DFT results

HSE06 predicts that V2SiN2S2 in P-6m2 has a theoretical band gap of 0.00 eV.
LDA predicts that As$_{4}$O$_{2}$Se$_{3}$S in Cm, No. 8 has a theoretical band gap of 0.79 eV.
GW (G0W0 from r2SCAN) predicts that WMoO6 in Pm has a theoretical band gap of 2.89 eV.
HSE06 predicts that Ir$_{3}$Pt (11$\bar{2}$0) in R$\bar{3}$m, No. 166 (slab thickness = 8.2 Å) has a theoretical band gap of 0.00 eV.